Calculated properties

When Au3Cu5Sn8 in P-3m1 is calculated with optB86b-vdW, the density of states within about 0.4 eV of the Fermi level is 0.349 states/eV per atom.
When neutral antisite Pt on the Si sublattice (PtSi) (site 2 of 3) in Ca2RuPt3Si4 in P-4m2 (30-atom cell) is calculated with r²SCAN, the density of states within about 0.4 eV of the Fermi level is 0.374 states/eV per atom.
When a neutral As monovacancy (VAs) (next to 3 Ir and 6 Zr) in ZrIrAs in P31m (27-atom cell) is calculated with GGA-PBEsol, the density of states within about 0.4 eV of the Fermi level is 0.596 states/eV per atom.
We ran HSE06 on a Sb atom occupying an Ir lattice site (SbIr) in A15 Nb3Ir (1 in 8) and found that its density of states within about 0.4 eV of the Fermi level is 0.550 states/eV per atom.